* the product complex of the gas-phase ligand exchange CoCl2 + Zn(C2H5)2 → Co(C2H5)Cl + Zn(C2H5)Cl, quartet: PBE0-D3(BJ)//ωB97X-D3(BJ) (remark: not checked against measurements) H_rel (298 K, separated reactants as zero) -124.1 kJ/mol
* product complex of the gas-phase protolysis Ti(N(CH3)2)2Cl2 + HCl → Ti(N(CH3)2)Cl3 + HN(CH3)2, spin-zero state: r²SCAN-D4//ωB97X-D3(BJ) (remark: not checked against measurements) H_rel (298 K, separated reactants as zero) -121.4 kJ/mol
* the product complex of the gas-phase ligand exchange MoO2(acac)2 + BCl3 → MoO2(acac)Cl + BCl2OC(CH3)(CHC(CH3)(O)), singlet; acac: acetylacetonate: PBE0-D3(BJ)//ωB97X-D3(BJ) (remark: not checked against measurements) H_rel (298 K, separated reactants as zero) -146.0 kJ/mol
* reactant complex of the gas-phase abstraction Co(acac)2 + O → Co(CH3C(O)CHC(CH2)O)(acac) + OH, sextet; acac: acetylacetonate: ωB97M-V//ωB97X-D3(BJ) (remark: not checked against measurements) H_rel (298 K, separated reactants as zero) -85.4 kJ/mol
* entrance complex for the Nb(CH₃O)₄(HCHO) + OH abstraction channel of the gas-phase O + Nb(CH₃O)₅ reaction, in the S = 1 spin state: PBE0-D3(BJ)//ωB97X-D3(BJ) (remark: not checked against measurements) H_rel (298 K, separated reactants as zero) -71.1 kJ/mol
* the reactant complex of the gas-phase protolysis MoCp2Cl2 + HI → MoCp2ClI + HCl, singlet: ωB97M-V//ωB97X-D3(BJ) (remark: not checked against measurements) H_rel (298 K, separated reactants as zero) -32.9 kJ/mol
* gas-phase Ru(CH₃)₂Cl₂···Al(CH₃)₃ adduct formed prior to ligand exchange to Ru(CH₃)₃Cl and Al(CH₃)₂Cl, in the S = 1 spin state: r²SCAN-D4//ωB97X-D3(BJ) (remark: not checked against measurements) H_rel (298 K, separated reactants as zero) -78.5 kJ/mol
* initial complex formed between Pt(CH₃)₂ and HBr in the gas phase before the oxidative-addition step that yields PtH(CH₃)₂Br, spin-zero state: r²SCAN-D4//ωB97X-D3(BJ) (remark: not checked against measurements) H_rel (298 K, separated reactants as zero) -39.4 kJ/mol
* the reactant complex of the gas-phase protolysis NiCl2 + CH3C(O)OH → Ni(CH3C(O)O)Cl + HCl, triplet: ωB97M-V//ωB97X-D3(BJ) (remark: not checked against measurements) H_rel (298 K, separated reactants as zero) -109.8 kJ/mol
* the product complex of the gas-phase protolysis Rh(CH2CHCH2)3 + CH3SH → Rh(CH2CHCH2)2(CH3S) + CH3CHCH2, singlet: PBE0-D3(BJ)//ωB97X-D3(BJ) (remark: not checked against measurements) H_rel (298 K, separated reactants as zero) -65.4 kJ/mol
* encounter complex in the gas-phase protolytic reaction of RhClF₂ with HF yielding RhF₃ and HCl, in the S = 1 spin state: PW6B95-D3(BJ)//ωB97X-D3(BJ) (remark: not checked against measurements) H_rel (298 K, separated reactants as zero) -48.3 kJ/mol
* encounter complex in the gas-phase protolytic reaction of MoI₄ with N₂H₄ yielding Mo(NH₂NH)I₃ and HI, in the S = 1 spin state: r²SCAN-D4//ωB97X-D3(BJ) (remark: not checked against measurements) H_rel (298 K, separated reactants as zero) -90.8 kJ/mol
* encounter complex in the gas-phase protolytic reaction of WO(CH₃O)F₃ with CH₃OH yielding WO(CH₃O)₂F₂ and HF, spin-zero state: PW6B95-D3(BJ)//ωB97X-D3(BJ) (remark: not checked against measurements) H_rel (298 K, separated reactants as zero) -76.0 kJ/mol
* encounter complex in the gas-phase protolytic reaction of RhCl(CO)₂ with CH₃SH yielding Rh(CH₃S)(CO)₂ and HCl, spin-zero state: ωB97M-V//ωB97X-D3(BJ) (remark: not checked against measurements) H_rel (298 K, separated reactants as zero) -131.7 kJ/mol
* the product complex of the gas-phase silylation Cu(iPr-amd) + SiHCl3 → Cu(SiCl3) + HiPr-amd, singlet; HiPr-amd: N,N'-diisopropylacetamidine, iPr-amd: N,N'-diisopropylacetamidinate: r²SCAN-D4//ωB97X-D3(BJ) (remark: not checked against measurements) H_rel (298 K, separated reactants as zero) -226.5 kJ/mol
* encounter complex in the gas-phase protolytic reaction of W(NH₂)₂Br₃ with NH₃ yielding W(NH₂)₃Br₂ and HBr, 2S+1 = 2: PW6B95-D3(BJ)//ωB97X-D3(BJ) (remark: not checked against measurements; strong spin-orbit coupling is left out) H_rel (298 K, separated reactants as zero) -95.4 kJ/mol
* product complex of the gas-phase protonolysis Nb(N(CH₃)₂)5 + CH₃OH → Nb(N(CH₃)₂)4(CH₃O) + HN(CH₃)₂, spin-zero state: ωB97M-V//ωB97X-D3(BJ) (remark: not checked against measurements) H_rel (298 K, separated reactants as zero) -107.4 kJ/mol
* encounter complex in the gas-phase protolytic reaction of Ni(NH₂)Cl with NH₃ yielding Ni(NH₂)₂ and HCl, in the S = 1 spin state: r²SCAN-D4//ωB97X-D3(BJ) (remark: not checked against measurements) H_rel (298 K, separated reactants as zero) -106.5 kJ/mol
* intermediate of the gas-phase ligand exchange Ru(CH3)Cp(CO)2 + Al(CH3)3 → Ru(CH3)2(CO)2 + Al(CH3)2Cp, singlet spin state, old bonds retained alongside the new: PW6B95-D3(BJ)//ωB97X-D3(BJ) (remark: not checked against measurements) H_rel (298 K, separated reactants as zero) 37.5 kJ/mol
* product complex of the gas-phase ligand exchange Nb(N(CH3)2)5 + AlH(CH3)2 → NbH(N(CH3)2)4 + Al(N(CH3)2)(CH3)2, spin-zero state: ωB97M-V//ωB97X-D3(BJ) (remark: not checked against measurements) H_rel (298 K, separated reactants as zero) -172.5 kJ/mol
* product complex for the gas-phase ligand-exchange reaction Zr(CH₃)₂F₂ + Al(CH₃)₃ → Zr(CH₃)₃F + Al(CH₃)₂F, spin-zero state: PW6B95-D3(BJ)//ωB97X-D3(BJ) (remark: not checked against measurements) H_rel (298 K, separated reactants as zero) -106.1 kJ/mol
* the reactant complex of the gas-phase insertion Pt(CH3)2(CO)2 + SiHCl → Pt(SiHClCH3)(CH3)(CO)2, singlet: ωB97M-V//ωB97X-D3(BJ) (remark: not checked against measurements) H_rel (298 K, separated reactants as zero) -58.2 kJ/mol
* product complex for the gas-phase ligand-exchange reaction TaH₂Br₃ + AlH₃ → TaH₃Br₂ + AlH₂Br, spin-zero state: PW6B95-D3(BJ)//ωB97X-D3(BJ) (remark: not checked against measurements) H_rel (298 K, separated reactants as zero) -170.5 kJ/mol
* intermediate of the gas-phase ligand exchange Ti(N(CH3)2)3Cp + AlH3 → TiH(N(CH3)2)3 + AlH2Cp, singlet spin state, old bonds retained alongside the new: PW6B95-D3(BJ)//ωB97X-D3(BJ) (remark: not checked against measurements) H_rel (298 K, separated reactants as zero) -24.7 kJ/mol
* gas-phase HfHI₃···BH₃ adduct formed prior to ligand exchange to HfH₂I₂ and BH₂I, spin-zero state: r²SCAN-D4//ωB97X-D3(BJ) (remark: not checked against measurements) H_rel (298 K, separated reactants as zero) -233.4 kJ/mol
* the reactant complex of the gas-phase reaction Hf(MeCp)2(CH3)2 + SiF(OH)(OSiH3)2 → Hf(OSiF(OSiH3)2)(MeCp)(CH3)2 + MeCpH, singlet; second reactant: a molecular model of a silanol beside a fluoride; surface modeled: silica; MeCpH: 1-methylcyclopentadiene: ωB97M-V//ωB97X-D3(BJ) (remark: not checked against measurements) H_rel (298 K, separated reactants as zero) -34.3 kJ/mol
* the reactant complex of the gas-phase ligand exchange Pt(CH3)2(cod) + AlI3 → Pt(CH3)(cod)I + Al(CH3)I2, singlet; cod: 1,5-cyclooctadiene: PBE0-D3(BJ)//ωB97X-D3(BJ) (remark: not checked against measurements) H_rel (298 K, separated reactants as zero) -93.8 kJ/mol
* the product complex of the gas-phase protolysis Rh(NH2)2F4 + NH3 → Rh(NH2)3F3 + HF, quartet: r²SCAN-D4//ωB97X-D3(BJ) (remark: not checked against measurements) H_rel (298 K, separated reactants as zero) -64.7 kJ/mol
* reactant complex of the gas-phase abstraction Ir(cod)Cp + OH → Ir(cyclo[CH2CH2CHCHCH2CHCHCH])Cp + H2O, doublet; cod: 1,5-cyclooctadiene: r²SCAN-D4//ωB97X-D3(BJ) (remark: not checked against measurements) H_rel (298 K, separated reactants as zero) -74.9 kJ/mol
* the product complex of the gas-phase protolysis TaCp(CO)4 + HCOOH → Ta(HCOO)(CO)4 + CpH, singlet: r²SCAN-D4//ωB97X-D3(BJ) (remark: not checked against measurements) H_rel (298 K, separated reactants as zero) 88.5 kJ/mol
* encounter complex in the gas-phase protolytic reaction of RuO(OH)F₃ with H₂O yielding RuO(OH)₂F₂ and HF, spin-zero state: PW6B95-D3(BJ)//ωB97X-D3(BJ) (ωB97X-V for some structures) (remark: not checked against measurements) H_rel (298 K, separated reactants as zero) -37.3 kJ/mol
* encounter complex in the gas-phase protolytic reaction of W(OH)Br₄ with H₂O yielding W(OH)₂Br₃ and HBr, 2S+1 = 2: r²SCAN-D4//ωB97X-D3(BJ) (remark: not checked against measurements; strong spin-orbit coupling is left out) H_rel (298 K, separated reactants as zero) -62.8 kJ/mol